First-principles data

benitoite-type BaTiSi3O9
functional: r2SCAN meta-GGA
ordinary refractive index: 1.755
refractive index nc (E ∥ c): 1.801
observed: refractive index = 1.757 (benitoite, single crystal, at 589 nm, in the basal plane), refractive index = 1.804 (benitoite, single crystal, at 589 nm, along c)

MgHgS2 [P3m1]
functional: r2SCAN meta-GGA
ordinary refractive index: 2.424
refractive index nc (E ∥ c): 2.332

NaDy(SO4)2·H2O [P3121]
functional: r2SCAN meta-GGA
ordinary refractive index: 1.581
refractive index nc (E ∥ c): 1.636

ammonium dihydrogen arsenate [I-42d]
functional: r2SCAN meta-GGA
ordinary refractive index: 1.599
refractive index nc (E ∥ c): 1.511
observed: refractive index = 1.58 (in the basal plane, approximate), refractive index = 1.5754 (at 300 nm, along c)